Relaxed structures from a DFT study of CH4 adsorbed on α-quartz SiO2(10-10) with 7.6 vicinal silanols per nm²

They can include metastable forms and reference structures, such as a clean host or a free molecule. Learned potentials proposed many of the starting structures, and made any amorphous part.

A slab (CH24O70Si30), relaxed in r2SCAN+rVV10 with the first 50 atoms held:
125
Lattice="11.1211 0 0 0.9374 11.7659 0 0 0 26" pbc="T T F"
O 2.27 1.44 5
O 9.13 3.794 5
O 4.869 6.147 5
O 11.729 8.5 5
O 7.468 10.853 5
H 1.326 1.627 5.058
H 8.186 3.98 5.058
H 3.925 6.333 5.058
H 10.785 8.686 5.058
H 6.524 11.04 5.058
H 9.507 0.821 5.15
H 5.245 3.174 5.15
H 0.985 5.527 5.15
H 7.845 7.88 5.15
H 3.584 10.234 5.15
O 10.154 1.363 5.607
O 5.894 3.716 5.607
O 1.633 6.069 5.607
O 8.493 8.422 5.607
O 4.232 10.776 5.607
Si 2.844 0.477 6.166
Si 9.704 2.83 6.166
Si 5.443 5.183 6.166
Si 1.182 7.536 6.166
Si 8.042 9.889 6.166
O 4.239 1.069 6.729
O 11.099 3.422 6.729
O 6.838 5.776 6.729
O 2.577 8.129 6.729
O 9.437 10.482 6.729
O 1.736 0.404 7.335
O 8.596 2.757 7.335
O 4.335 5.111 7.335
O 11.195 7.464 7.335
O 6.935 9.817 7.335
O 6.589 1.14 7.897
O 2.328 3.493 7.897
O 9.188 5.846 7.897
O 4.928 8.199 7.897
O 11.788 10.553 7.897
Si 5.005 1.33 8.123
Si 0.744 3.684 8.123
Si 7.604 6.037 8.123
Si 3.343 8.39 8.123
Si 10.203 10.743 8.123
Si 8.002 1.723 8.425
Si 3.741 4.076 8.425
Si 10.601 6.429 8.425
Si 6.34 8.782 8.425
Si 2.079 11.135 8.425
O 9.005 0.482 8.652
O 4.744 2.836 8.651
O 0.483 5.189 8.652
O 7.343 7.542 8.652
O 3.082 9.895 8.652
O 4.448 0.283 9.219
O 11.312 2.637 9.22
O 7.048 4.989 9.219
O 2.787 7.343 9.218
O 9.643 9.695 9.216
O 0.944 0.155 9.818
O 7.804 2.508 9.817
O 3.541 4.862 9.817
O 10.399 7.214 9.817
O 6.139 9.568 9.817
Si 0.609 1.624 10.402
Si 7.458 3.975 10.402
Si 3.197 6.329 10.402
Si 10.054 8.682 10.4
Si 5.801 11.037 10.403
O 1.934 2.196 11.139
O 8.776 4.547 11.149
O 4.516 6.901 11.149
O 11.373 9.259 11.141
O 7.126 11.613 11.136
O 10.473 1.504 11.406
O 6.192 3.846 11.394
O 1.932 6.203 11.396
O 8.793 8.555 11.398
O 4.547 10.915 11.411
O 4.276 2.295 12.408
O 11.131 4.646 12.392
O 6.869 7 12.39
O 2.61 9.347 12.364
O 9.48 11.708 12.372
Si 6.957 0.197 12.512
Si 2.688 2.55 12.522
Si 9.544 4.899 12.525
Si 5.282 7.253 12.526
Si 1.027 9.606 12.514
Si 9.994 0.61 12.67
Si 5.733 2.965 12.675
Si 1.463 5.318 12.671
Si 8.323 7.669 12.672
Si 4.059 10.021 12.673
O 6.772 1.751 12.891
O 2.504 4.106 12.89
O 9.361 6.455 12.894
O 5.096 8.807 12.9
O 11.967 11.16 12.892
O 2.12 1.603 13.728
O 8.99 3.949 13.735
O 4.731 6.299 13.734
O 11.596 8.654 13.724
O 7.346 11.007 13.72
H 2.788 0.016 14.022
O 10.112 1.497 14.014
H 1.187 1.674 13.987
H 9.681 2.377 14.017
O 5.881 3.865 14.008
H 8.055 4.011 13.99
H 5.443 4.742 14.015
O 1.597 6.209 14.01
H 3.798 6.357 13.993
H 1.167 7.09 14.014
O 8.455 8.561 14.012
H 10.665 8.718 13.987
H 8.023 9.44 14.015
O 4.151 10.901 14.02
H 6.439 11.125 14.041
H 4.458 1.446 15.263
H 6.15 1.351 15.808
C 5.11 1.264 16.116
H 4.921 0.268 16.511
H 4.899 2.007 16.882

A slab (CH24O70Si30), relaxed in r2SCAN+rVV10 with the first 50 atoms held:
125
Lattice="11.1211 0 0 0.9374 11.7659 0 0 0 26" pbc="T T F"
O 2.27 1.44 5
O 9.13 3.794 5
O 4.869 6.147 5
O 11.729 8.5 5
O 7.468 10.853 5
H 1.326 1.627 5.058
H 8.186 3.98 5.058
H 3.925 6.333 5.058
H 10.785 8.686 5.058
H 6.524 11.04 5.058
H 9.507 0.821 5.15
H 5.245 3.174 5.15
H 0.985 5.527 5.15
H 7.845 7.88 5.15
H 3.584 10.234 5.15
O 10.154 1.363 5.607
O 5.894 3.716 5.607
O 1.633 6.069 5.607
O 8.493 8.422 5.607
O 4.232 10.776 5.607
Si 2.844 0.477 6.166
Si 9.704 2.83 6.166
Si 5.443 5.183 6.166
Si 1.182 7.536 6.166
Si 8.042 9.889 6.166
O 4.239 1.069 6.729
O 11.099 3.422 6.729
O 6.838 5.776 6.729
O 2.577 8.129 6.729
O 9.437 10.482 6.729
O 1.736 0.404 7.335
O 8.596 2.757 7.335
O 4.335 5.111 7.335
O 11.195 7.464 7.335
O 6.935 9.817 7.335
O 6.589 1.14 7.897
O 2.328 3.493 7.897
O 9.188 5.846 7.897
O 4.928 8.199 7.897
O 11.788 10.553 7.897
Si 5.005 1.33 8.123
Si 0.744 3.684 8.123
Si 7.604 6.037 8.123
Si 3.343 8.39 8.123
Si 10.203 10.743 8.123
Si 8.002 1.723 8.425
Si 3.741 4.076 8.425
Si 10.601 6.429 8.425
Si 6.34 8.782 8.425
Si 2.079 11.135 8.425
O 9.005 0.482 8.652
O 4.743 2.835 8.652
O 0.483 5.189 8.652
O 7.343 7.542 8.652
O 3.083 9.895 8.652
O 4.451 0.283 9.219
O 11.309 2.636 9.218
O 7.047 4.989 9.218
O 2.784 7.342 9.216
O 9.646 9.695 9.218
O 0.944 0.154 9.817
O 7.801 2.509 9.817
O 3.54 4.861 9.817
O 10.4 7.215 9.817
O 6.142 9.567 9.818
Si 0.598 1.622 10.401
Si 7.458 3.976 10.402
Si 3.196 6.329 10.4
Si 10.062 8.684 10.402
Si 5.807 11.037 10.401
O 1.917 2.194 11.147
O 8.778 4.548 11.146
O 4.516 6.905 11.14
O 11.386 9.261 11.135
O 7.132 11.609 11.137
O 10.455 1.492 11.395
O 6.195 3.851 11.397
O 1.935 6.203 11.399
O 8.806 8.563 11.408
O 4.55 10.917 11.405
O 4.272 2.292 12.388
O 11.131 4.646 12.387
O 6.872 6.996 12.369
O 2.619 9.355 12.371
O 9.474 11.707 12.405
Si 6.949 0.197 12.521
Si 2.685 2.546 12.523
Si 9.545 4.9 12.523
Si 5.288 7.253 12.514
Si 1.033 9.609 12.512
Si 9.993 0.611 12.675
Si 5.724 2.965 12.67
Si 1.464 5.316 12.671
Si 8.322 7.668 12.672
Si 4.07 10.023 12.669
O 6.765 1.752 12.89
O 2.502 4.102 12.892
O 9.359 6.454 12.896
O 5.106 8.807 12.892
O 11.968 11.162 12.893
O 2.13 1.596 13.732
O 8.993 3.947 13.731
O 4.735 6.301 13.724
O 11.605 8.652 13.718
O 7.318 11.015 13.726
H 2.821 0.024 14.016
O 10.139 1.512 14.008
H 1.196 1.659 13.989
H 9.703 2.389 14.014
O 5.856 3.856 14.01
H 8.06 4.006 13.991
H 5.426 4.736 14.014
O 1.595 6.206 14.011
H 3.804 6.365 13.987
H 1.164 7.086 14.014
O 8.424 8.549 14.019
H 10.694 8.762 14.032
H 8 9.431 14.024
O 4.189 10.91 14.013
H 6.386 11.083 13.985
H 9.469 11.101 15.474
H 11.179 10.689 15.745
C 10.177 10.65 16.166
H 9.891 9.617 16.358
H 10.163 11.209 17.1

A slab (CH24O70Si30), relaxed in r2SCAN+rVV10 with the first 50 atoms held:
125
Lattice="11.1211 0 0 0.9374 11.7659 0 0 0 26" pbc="T T F"
O 2.27 1.44 5
O 9.13 3.794 5
O 4.869 6.147 5
O 11.729 8.5 5
O 7.468 10.853 5
H 1.326 1.627 5.058
H 8.186 3.98 5.058
H 3.925 6.333 5.058
H 10.785 8.686 5.058
H 6.524 11.04 5.058
H 9.507 0.821 5.15
H 5.245 3.174 5.15
H 0.985 5.527 5.15
H 7.845 7.88 5.15
H 3.584 10.234 5.15
O 10.154 1.363 5.607
O 5.894 3.716 5.607
O 1.633 6.069 5.607
O 8.493 8.422 5.607
O 4.232 10.776 5.607
Si 2.844 0.477 6.166
Si 9.704 2.83 6.166
Si 5.443 5.183 6.166
Si 1.182 7.536 6.166
Si 8.042 9.889 6.166
O 4.239 1.069 6.729
O 11.099 3.422 6.729
O 6.838 5.776 6.729
O 2.577 8.129 6.729
O 9.437 10.482 6.729
O 1.736 0.404 7.335
O 8.596 2.757 7.335
O 4.335 5.111 7.335
O 11.195 7.464 7.335
O 6.935 9.817 7.335
O 6.589 1.14 7.897
O 2.328 3.493 7.897
O 9.188 5.846 7.897
O 4.928 8.199 7.897
O 11.788 10.553 7.897
Si 5.005 1.33 8.123
Si 0.744 3.684 8.123
Si 7.604 6.037 8.123
Si 3.343 8.39 8.123
Si 10.203 10.743 8.123
Si 8.002 1.723 8.425
Si 3.741 4.076 8.425
Si 10.601 6.429 8.425
Si 6.34 8.782 8.425
Si 2.079 11.135 8.425
O 9.004 0.482 8.652
O 4.743 2.835 8.652
O 0.483 5.189 8.651
O 7.344 7.542 8.652
O 3.083 9.895 8.652
O 4.449 0.283 9.218
O 11.309 2.637 9.219
O 7.044 4.989 9.216
O 2.785 7.343 9.218
O 9.651 9.695 9.22
O 0.941 0.155 9.817
O 7.8 2.508 9.817
O 3.54 4.862 9.817
O 10.403 7.214 9.818
O 6.142 9.567 9.817
Si 0.599 1.623 10.402
Si 7.456 3.976 10.4
Si 3.203 6.331 10.402
Si 10.069 8.684 10.402
Si 5.798 11.034 10.401
O 1.919 2.194 11.147
O 8.775 4.553 11.14
O 4.528 6.909 11.132
O 11.395 9.255 11.138
O 7.117 11.607 11.146
O 10.456 1.498 11.397
O 6.195 3.85 11.398
O 1.949 6.209 11.41
O 8.813 8.564 11.406
O 4.533 10.905 11.395
O 4.272 2.293 12.389
O 11.134 4.642 12.364
O 6.882 7.001 12.368
O 2.616 9.354 12.407
O 9.471 11.704 12.389
Si 6.947 0.192 12.523
Si 2.685 2.546 12.524
Si 9.55 4.899 12.513
Si 5.296 7.256 12.509
Si 1.028 9.609 12.522
Si 9.986 0.611 12.67
Si 5.726 2.962 12.672
Si 1.462 5.314 12.672
Si 8.332 7.669 12.669
Si 4.073 10.024 12.676
O 6.764 1.748 12.891
O 2.498 4.1 12.898
O 9.369 6.454 12.892
O 5.112 8.809 12.892
O 11.965 11.165 12.89
O 2.134 1.592 13.732
O 8.999 3.947 13.723
O 4.747 6.296 13.714
O 11.583 8.661 13.728
O 7.329 11.009 13.732
H 2.846 0.035 14.014
O 10.118 1.502 14.01
H 1.201 1.65 13.992
H 9.689 2.382 14.014
O 5.858 3.853 14.012
H 8.067 4.011 13.986
H 5.427 4.732 14.014
O 1.558 6.194 14.02
H 3.839 6.412 14.034
H 1.133 7.076 14.022
O 8.448 8.556 14.014
H 10.65 8.731 13.987
H 8.018 9.436 14.016
O 4.221 10.925 14.008
H 6.394 11.072 13.988
H 2.803 8.56 15.313
H 4.504 8.384 15.808
C 3.469 8.283 16.129
H 3.271 7.255 16.428
H 3.287 8.948 16.97

A slab (CH24O70Si30), relaxed in r2SCAN+rVV10 with the first 50 atoms held:
125
Lattice="11.1211 0 0 0.9374 11.7659 0 0 0 26" pbc="T T F"
O 2.27 1.44 5
O 9.13 3.794 5
O 4.869 6.147 5
O 11.729 8.5 5
O 7.468 10.853 5
H 1.326 1.627 5.058
H 8.186 3.98 5.058
H 3.925 6.333 5.058
H 10.785 8.686 5.058
H 6.524 11.04 5.058
H 9.507 0.821 5.15
H 5.245 3.174 5.15
H 0.985 5.527 5.15
H 7.845 7.88 5.15
H 3.584 10.234 5.15
O 10.154 1.363 5.607
O 5.894 3.716 5.607
O 1.633 6.069 5.607
O 8.493 8.422 5.607
O 4.232 10.776 5.607
Si 2.844 0.477 6.166
Si 9.704 2.83 6.166
Si 5.443 5.183 6.166
Si 1.182 7.536 6.166
Si 8.042 9.889 6.166
O 4.239 1.069 6.729
O 11.099 3.422 6.729
O 6.838 5.776 6.729
O 2.577 8.129 6.729
O 9.437 10.482 6.729
O 1.736 0.404 7.335
O 8.596 2.757 7.335
O 4.335 5.111 7.335
O 11.195 7.464 7.335
O 6.935 9.817 7.335
O 6.589 1.14 7.897
O 2.328 3.493 7.897
O 9.188 5.846 7.897
O 4.928 8.199 7.897
O 11.788 10.553 7.897
Si 5.005 1.33 8.123
Si 0.744 3.684 8.123
Si 7.604 6.037 8.123
Si 3.343 8.39 8.123
Si 10.203 10.743 8.123
Si 8.002 1.723 8.425
Si 3.741 4.076 8.425
Si 10.601 6.429 8.425
Si 6.34 8.782 8.425
Si 2.079 11.135 8.425
O 9.005 0.482 8.652
O 4.743 2.835 8.652
O 0.483 5.189 8.652
O 7.343 7.542 8.652
O 3.083 9.895 8.652
O 4.452 0.283 9.22
O 11.309 2.636 9.218
O 7.048 4.99 9.218
O 2.784 7.342 9.216
O 9.646 9.695 9.218
O 0.944 0.154 9.817
O 7.801 2.509 9.817
O 3.54 4.861 9.817
O 10.4 7.215 9.817
O 6.142 9.567 9.818
Si 0.599 1.622 10.401
Si 7.459 3.976 10.402
Si 3.196 6.329 10.4
Si 10.062 8.684 10.402
Si 5.808 11.037 10.402
O 1.918 2.194 11.147
O 8.779 4.548 11.147
O 4.516 6.906 11.14
O 11.387 9.261 11.134
O 7.133 11.608 11.138
O 10.456 1.492 11.395
O 6.195 3.851 11.397
O 1.935 6.203 11.399
O 8.808 8.562 11.41
O 4.551 10.917 11.406
O 4.273 2.291 12.389
O 11.132 4.646 12.389
O 6.873 6.995 12.367
O 2.62 9.354 12.37
O 9.476 11.707 12.407
Si 6.95 0.196 12.522
Si 2.686 2.546 12.523
Si 9.545 4.9 12.523
Si 5.289 7.253 12.514
Si 1.034 9.609 12.51
Si 9.995 0.611 12.676
Si 5.725 2.964 12.671
Si 1.465 5.315 12.672
Si 8.322 7.668 12.672
Si 4.071 10.022 12.67
O 6.766 1.752 12.89
O 2.503 4.102 12.892
O 9.359 6.454 12.897
O 5.107 8.807 12.892
O 11.971 11.162 12.892
O 2.13 1.596 13.732
O 8.994 3.946 13.732
O 4.737 6.301 13.724
O 11.606 8.65 13.716
O 7.321 11.014 13.727
H 2.82 0.024 14.016
O 10.143 1.512 14.008
H 1.196 1.659 13.988
H 9.706 2.389 14.014
O 5.857 3.855 14.011
H 8.061 4.005 13.991
H 5.428 4.735 14.014
O 1.596 6.206 14.012
H 3.805 6.365 13.986
H 1.165 7.086 14.015
O 8.421 8.548 14.02
H 10.696 8.763 14.032
H 7.997 9.43 14.024
O 4.187 10.909 14.014
H 6.388 11.083 13.987
H 9.587 10.978 15.351
H 11.294 10.719 15.785
C 10.266 10.651 16.136
H 10.034 9.625 16.415
H 10.14 11.299 17.001
